Computed values

Within DFT (r2SCAN), S7 Se1 Sn1 W3 (P3m1) is found to have a mean density of states in a window of roughly ±0.4 eV centred on E_F of 0.047 states/eV per atom.

Pd substituting for Ir in Hf2IrAl3 (P63/mmc) (1 in 6) was studied in DFT (PBEsol), where its mean density of states in a window of roughly ±0.4 eV centred on E_F equals 0.818 states/eV per atom.